First-principles data

* glassy Bi0.4Ta0.12Te0.48Ox: r2SCAN+rVV10 (remark: a learned potential made the glass) minimum thermal conductivity at room temperature (Cahill-Pohl model) 0.54 W m-1 K-1, Cahill minimum lattice thermal conductivity κ_min at high temperature 0.56 W m-1 K-1, longitudinal acoustic velocity 3.02 km s⁻¹, S-wave velocity 1.66 km s⁻¹
* glassy As–Sb–Se (13 at.% As, 34 at.% Sb and 53 at.% Se): r2SCAN+rVV10 (remark: a learned potential made the glass; its conductivities tend to be high) minimum thermal conductivity at room temperature (Cahill-Pohl model) 0.27 W m-1 K-1, Cahill minimum lattice thermal conductivity κ_min at high temperature 0.27 W m-1 K-1, longitudinal acoustic velocity 2.26 km s⁻¹, S-wave velocity 1.22 km s⁻¹
* glassy La0.71Ti0.15Y0.14Ox: r2SCAN+rVV10 (remark: a learned potential made the glass) minimum thermal conductivity at room temperature (Cahill-Pohl model) 0.77 W m-1 K-1, Cahill minimum lattice thermal conductivity κ_min at high temperature 0.83 W m-1 K-1, longitudinal acoustic velocity 4.71 km s⁻¹, S-wave velocity 2.39 km s⁻¹
* glassy Ge–Si–Te–Se (44 at.% Ge, 23 at.% Si, 20 at.% Te and 13 at.% Se): r2SCAN+rVV10 (remark: a learned potential made the glass; its conductivities tend to be high) minimum thermal conductivity at room temperature (Cahill-Pohl model) 0.47 W m-1 K-1, Cahill minimum lattice thermal conductivity κ_min at high temperature 0.49 W m-1 K-1, longitudinal acoustic velocity 3.65 km s⁻¹, S-wave velocity 2.10 km s⁻¹
* glassy silicon-boron-carbon-nitrogen (48 at.% Si, 17 at.% B, 24 at.% C and 11 at.% N, 2.307 g/cc): r2SCAN+rVV10 (remark: a learned potential made the glass) minimum thermal conductivity at room temperature (Cahill-Pohl model) 1.4 W m-1 K-1, Cahill minimum lattice thermal conductivity κ_min at high temperature 1.8 W m-1 K-1, longitudinal acoustic velocity 8.76 km s⁻¹, S-wave velocity 5.37 km s⁻¹
* amorphous SiC:H (55 at.% Si, 35 at.% C and 10 at.% H, 2.130 g/cm3): r2SCAN+rVV10 (remark: a learned potential made the glass) minimum thermal conductivity at room temperature (Cahill-Pohl model) 1.3 W m-1 K-1, Cahill minimum lattice thermal conductivity κ_min at high temperature 1.6 W m-1 K-1, longitudinal acoustic velocity 7.87 km s⁻¹, S-wave velocity 4.94 km s⁻¹
* glassy Hf0.71Zr0.11Lu0.1Al0.08Ox: r2SCAN+rVV10 (remark: a learned potential made the glass) minimum thermal conductivity at room temperature (Cahill-Pohl model) 0.91 W m-1 K-1, Cahill minimum lattice thermal conductivity κ_min at high temperature 1.0 W m-1 K-1, longitudinal acoustic velocity 4.75 km s⁻¹, S-wave velocity 2.50 km s⁻¹
* glassy Al0.62Zr0.24Mg0.14Ox: r2SCAN+rVV10 (remark: a learned potential made the glass) minimum thermal conductivity at room temperature (Cahill-Pohl model) 1.3 W m-1 K-1, Cahill minimum lattice thermal conductivity κ_min at high temperature 1.6 W m-1 K-1, longitudinal acoustic velocity 7.06 km s⁻¹, S-wave velocity 3.77 km s⁻¹
* glassy As–Te–Se (24 at.% As, 8 at.% Te and 68 at.% Se): r2SCAN+rVV10 (remark: a learned potential made the glass; its conductivities tend to be high) minimum thermal conductivity at room temperature (Cahill-Pohl model) 0.25 W m-1 K-1, Cahill minimum lattice thermal conductivity κ_min at high temperature 0.25 W m-1 K-1, longitudinal acoustic velocity 2.12 km s⁻¹, S-wave velocity 1.14 km s⁻¹
* glassy SiMgOx (Si:Mg = 78:22): r2SCAN+rVV10 (remark: a learned potential made the glass) minimum thermal conductivity at room temperature (Cahill-Pohl model) 1.0 W m-1 K-1, Cahill minimum lattice thermal conductivity κ_min at high temperature 1.2 W m-1 K-1, longitudinal acoustic velocity 5.83 km s⁻¹, S-wave velocity 3.34 km s⁻¹
* glassy hafnium titanium oxide (Ti/(Hf+Ti) = 0.06): r2SCAN+rVV10 (remark: a learned potential made the glass) minimum thermal conductivity at room temperature (Cahill-Pohl model) 0.89 W m-1 K-1, Cahill minimum lattice thermal conductivity κ_min at high temperature 0.99 W m-1 K-1, longitudinal acoustic velocity 4.72 km s⁻¹, S-wave velocity 2.38 km s⁻¹
* glassy InGaSiOx (In:Ga:Si = 88:6:6): r2SCAN+rVV10 (remark: a learned potential made the glass) minimum thermal conductivity at room temperature (Cahill-Pohl model) 0.88 W m-1 K-1, Cahill minimum lattice thermal conductivity κ_min at high temperature 0.98 W m-1 K-1, longitudinal acoustic velocity 4.90 km s⁻¹, S-wave velocity 2.48 km s⁻¹
* amorphous Ge39Ba37Si24 oxide: r2SCAN+rVV10 (remark: a learned potential made the glass) minimum thermal conductivity at room temperature (Cahill-Pohl model) 0.66 W m-1 K-1, Cahill minimum lattice thermal conductivity κ_min at high temperature 0.70 W m-1 K-1, longitudinal acoustic velocity 3.90 km s⁻¹, S-wave velocity 2.06 km s⁻¹
* glassy PbTeOx (Pb:Te = 10:90): r2SCAN+rVV10 (remark: a learned potential made the glass) minimum thermal conductivity at room temperature (Cahill-Pohl model) 0.53 W m-1 K-1, Cahill minimum lattice thermal conductivity κ_min at high temperature 0.55 W m-1 K-1, longitudinal acoustic velocity 2.97 km s⁻¹, S-wave velocity 1.69 km s⁻¹
* amorphous Hf65Al35 oxynitride with 50% N: r2SCAN+rVV10 (remark: a learned potential made the glass) minimum thermal conductivity at room temperature (Cahill-Pohl model) 1.0 W m-1 K-1, Cahill minimum lattice thermal conductivity κ_min at high temperature 1.2 W m-1 K-1, longitudinal acoustic velocity 5.39 km s⁻¹, S-wave velocity 2.86 km s⁻¹
* glassy Al0.67Hf0.33Ox: r2SCAN+rVV10 (remark: a learned potential made the glass) minimum thermal conductivity at room temperature (Cahill-Pohl model) 1.2 W m-1 K-1, Cahill minimum lattice thermal conductivity κ_min at high temperature 1.4 W m-1 K-1, longitudinal acoustic velocity 5.92 km s⁻¹, S-wave velocity 3.29 km s⁻¹
* glassy SiNH (atomic ratio Si:N:H = 46:46:8, 2.984 g/cc): r2SCAN+rVV10 (remark: a learned potential made the glass) minimum thermal conductivity at room temperature (Cahill-Pohl model) 1.6 W m-1 K-1, Cahill minimum lattice thermal conductivity κ_min at high temperature 2.4 W m-1 K-1, longitudinal acoustic velocity 9.81 km s⁻¹, S-wave velocity 5.63 km s⁻¹
* amorphous Hf57Al31Ti6Zr6 oxide: r2SCAN+rVV10 (remark: a learned potential made the glass) minimum thermal conductivity at room temperature (Cahill-Pohl model) 1.0 W m-1 K-1, Cahill minimum lattice thermal conductivity κ_min at high temperature 1.2 W m-1 K-1, longitudinal acoustic velocity 5.22 km s⁻¹, S-wave velocity 2.78 km s⁻¹
* glassy lanthanum aluminum zirconium oxynitride (La0.51Al0.34Zr0.15O1.225N0.233): r2SCAN+rVV10 (remark: a learned potential made the glass) minimum thermal conductivity at room temperature (Cahill-Pohl model) 0.86 W m-1 K-1, Cahill minimum lattice thermal conductivity κ_min at high temperature 0.96 W m-1 K-1, longitudinal acoustic velocity 5.12 km s⁻¹, S-wave velocity 2.66 km s⁻¹
* glassy As–Te (17 at.% As and 83 at.% Te): r2SCAN+rVV10 (remark: a learned potential made the glass; its conductivities tend to be high) minimum thermal conductivity at room temperature (Cahill-Pohl model) 0.22 W m-1 K-1, Cahill minimum lattice thermal conductivity κ_min at high temperature 0.23 W m-1 K-1, longitudinal acoustic velocity 2.11 km s⁻¹, S-wave velocity 1.13 km s⁻¹
* amorphous Ge39Sb23S38: r2SCAN+rVV10 (remark: a learned potential made the glass; its conductivities tend to be high) minimum thermal conductivity at room temperature (Cahill-Pohl model) 0.42 W m-1 K-1, Cahill minimum lattice thermal conductivity κ_min at high temperature 0.43 W m-1 K-1, longitudinal acoustic velocity 3.19 km s⁻¹, S-wave velocity 1.80 km s⁻¹
* glassy Al0.47Hf0.35Si0.18Ox: r2SCAN+rVV10 (remark: a learned potential made the glass) minimum thermal conductivity at room temperature (Cahill-Pohl model) 1.0 W m-1 K-1, Cahill minimum lattice thermal conductivity κ_min at high temperature 1.2 W m-1 K-1, longitudinal acoustic velocity 5.38 km s⁻¹, S-wave velocity 2.92 km s⁻¹
* glassy Ge–As–Se (45 at.% Ge, 6 at.% As and 49 at.% Se): r2SCAN+rVV10 (remark: a learned potential made the glass; its conductivities tend to be high) minimum thermal conductivity at room temperature (Cahill-Pohl model) 0.35 W m-1 K-1, Cahill minimum lattice thermal conductivity κ_min at high temperature 0.36 W m-1 K-1, longitudinal acoustic velocity 2.75 km s⁻¹, S-wave velocity 1.53 km s⁻¹
* glassy silicon oxynitride (SiO1.854N0.098): r2SCAN+rVV10 (remark: a learned potential made the glass; the cells have voids) minimum thermal conductivity at room temperature (Cahill-Pohl model) 1.1 W m-1 K-1, Cahill minimum lattice thermal conductivity κ_min at high temperature 1.3 W m-1 K-1, longitudinal acoustic velocity 6.24 km s⁻¹, S-wave velocity 3.77 km s⁻¹